Calculated properties

Q: What does r2SCAN+rVV10 give for Zn₀.₆₇Mg₀.₃₃O:Sr (16.7 cat%), layered hexagonal structure with the layers fixed flat (zero stress, one Zn₂₄Mg₁₆Sr₈O₄₈ special quasirandom structure (SQS))?
A: The Q_Bader(Zn), mean is 1.27 e, the Q_Bader(Mg), mean is 1.74 e, the Q_Bader(Sr), mean is 1.51 e and the Q_Bader(O), mean is -1.47 e.

Task: estimate the r2SCAN+rVV10 result for rock-salt ZnO co-doped with 4.17 at.% Li and 4.17 at.% Y (cation basis) (zero stress, one Zn₄₄Li₂Y₂O₄₈ special quasirandom structure (SQS)).
Answer: Q_Bader(Zn), mean 1.33 e, Q_Bader(Y), mean 2.17 e, Q_Bader(Li), mean 0.90 e and Q_Bader(O), mean -1.35 e